First-principles data

aqueous [VOF4(OH)]²⁻, octahedral, singlet
functional: B3LYP-D4/C-PCM with 12 explicit outer waters
V–F bond length (avg.): 1.969 Å
average V–O(oxo) bond length: 1.578 Å
V–O(H) bond length (avg.): 1.798 Å
count of donated hydrogen bonds to outer-sphere water: 1
no. of H-bonds accepted from outer H₂O: 8